DFT results

formula; space group; system; method; result
HgPbTe2; P63mc; -; PBE0; calculated lowest direct bandgap 1.793 eV
Sr2HgAsSb; Cmc21; +1% biaxial strain in the (001) plane; evGW0@r2SCAN; calculated lowest direct bandgap 0.318 eV
SrPdH6; R-3m; on the lattice of SrNiH6; hybrid DFT (HSE06); "calculated lowest direct bandgap 3.232 eV; median ħω of optical transitions 6.188 eV"
Ge4SnSTe2Se2; C2/m; -; DFT (r2SCAN); calculated lowest direct bandgap 0.307 eV